First-principles data

| Formula | Space group | Theory | Result |
|---|---|---|---|
| orthorhombic Ti<sub>3</sub>Ni<sub>3</sub>Pt<sub>2</sub> | Pmmm, No. 47 | r2SCAN meta-GGA | mean Bader charge (Ti) 1.39 e; mean Bader charge (Ni) -0.39 e; mean Bader charge (Pt) -1.50 e |
| monoclinic ZnSbN | Cm, No. 8 | r²SCAN+rVV10 | nearest neighbours (N–N) 1.10 Å; nearest neighbours (Zn–Zn) 2.60 Å; nearest neighbours (Zn–Sb) 2.67 Å |
| monoclinic La<sub>6</sub>Bi<sub>2</sub>Te<sub>3</sub>Se | C2/m, No. 12 | r²SCAN+rVV10 | states at Fermi level with spin-orbit coupling 0.44 per eV per atom |
| PrAlSi2 | P-3m1 | r2SCAN meta-GGA | formation energy -0.52 eV per atom |